Calculated properties

1. MnLi3F5 in P-1: r2SCAN+U nearest neighbours (Li–F) 1.81 Å, nearest neighbours (Mn–F) 2.04 Å
2. CaLa2Cu4Si4 in Immm: r2SCAN absorption of a small sphere in water (400 to 700 nm) 18 μm²/μm³, absorption of a small sphere in water (700 to 1350 nm) 6.4 μm²/μm³
3. Ag2Mg2Sc in Cmmm: r2SCAN density 4.95 g/cm³
4. Pu2O2CN2 in P-3m1: r2SCAN electron mass (in the ab plane) 8.2 m_e
5. Pt6Ni2Mo in C2/m: r2SCAN quadrupole coupling size (Ni) 10.8 MHz, highest NQR line (Ni) 5.42 MHz
6. C7H4OCl2 in P21: r2SCAN+rVV10 distance to the next valence band 0.00 eV
7. RbSbS2O8 in R32: r2SCAN shifted to the HSE06 gap + spin-orbit coupling refractive index at 589 nm (across c) 1.78, refractive index at 589 nm (along c) 1.80
8. Pd3Mg2Sr in P6/mmm: r2SCAN resistivity times mean free path along worst axis 22.2 ×10⁻¹⁶ Ω m²
9. Co4HfGe2 in P42/mnm: r2SCAN formation energy -0.25 eV per atom
10. Nb2B in I4/mcm: r2SCAN formation energy -0.50 eV per atom
11. InSc2S in R-3m: r2SCAN unscreened plasma energy of free electrons 3.75 eV, least unscreened plasma energy over polarisations 3.07 eV, lowest plasmon 7.13 eV, plasmonic quality −ε1/ε2 at 633 nm 0.12, sunlight absorbed by an opaque piece 46 %, daylight through a 10 nm film 29 %
12. LaYPdCu in Amm2: r2SCAN width of hyperbolic range 0.00 eV, mean interband ε2 from 800 to 2500 nm 38
13. In5Ni2Sc4 in P2/m: r2SCAN shear modulus 44.4 GPa, Young's modulus 112 GPa, Poisson ratio 0.26, density 6.48 g/cm³, hydrostatic bulk modulus 78.4 GPa, universal anisotropy index 0.25
14. AgIr3La2Sb4 in P-4m2: r2SCAN permittivity at 633 nm (ε1) 4.0, permittivity at 633 nm (ε2) 12
15. W2NbTa in P4/mmm: r2SCAN interband ε2 (3 eV) 18, interband ε2 (5 eV) 24
16. GaP2O6F in C2/c: r2SCAN field gradient Vzz (F) 15.3 ×10²¹ V/m², field gradient's asymmetry (F) 0.05
17. Cd4AuPdLi2 in P4/mmm: r2SCAN colour CIELAB (L*) 89, colour CIELAB (a*) 1, colour CIELAB (b*) 28, colour CIELAB (C*) 28
18. LaIn2Ge in P4mm: r2SCAN nearest neighbours (In–Ge) 2.98 Å, nearest neighbours (La–Ge) 3.19 Å
19. Sr2Fe2P2N in C2/m: r2SCAN elastic constant (C44) 40.2 GPa, elastic constant (C55) 48.7 GPa, elastic constant (C66) 47.4 GPa, elastic constant (C15) -3.6 GPa, elastic constant (C25) 15.1 GPa, elastic constant (C35) -9.5 GPa
20. Cu2La3Ca in Pmc21: r2SCAN interband ε2 (3 eV) 7.8, interband ε2 (5 eV) 5.2
21. AlSiP3 in Pnma: r2SCAN electrons per atom (filled shells, Al 3p) 1.9, electrons per atom (filled shells, Si 3p) 2.4, electrons per atom (filled shells, P 3p) 3.7, band centre from the valence band top (filled shells, P 3p) -3.87 eV
22. Pt6CuZn5 in Immm: r2SCAN electrons per atom (filled shells, Pt 5d) 9.3, band centre from the Fermi level (filled shells, Pt 5d) -3.26 eV, electrons per atom (filled shells, Cu 3d) 9.8, band centre from the Fermi level (filled shells, Cu 3d) -2.43 eV, electrons per atom (filled shells, Zn 3d) 10, band centre from the Fermi level (filled shells, Zn 3d) -7.31 eV
23. Mg2AuGa in P21/m: r2SCAN electrons per atom (filled shells, Au 5d) 9.7, band centre from the Fermi level (filled shells, Au 5d) -5.34 eV, electrons per atom (filled shells, Ga 4s) 1.6, band centre from the Fermi level (filled shells, Ga 4s) -6.44 eV, electrons per atom (filled shells, Ga 4p) 3.3, band centre from the Fermi level (filled shells, Ga 4p) -2.90 eV
24. C10H20O6 in P21: r2SCAN+rVV10 electron density of states mass 2.3 m_e, effective density of conduction states at 300 K 8.8e+19 per cm³, distance to the next conduction band 0.40 eV, hole mass 5.4 m_e, hole density of states mass 11 m_e, effective density of valence states at 300 K 9.1e+20 per cm³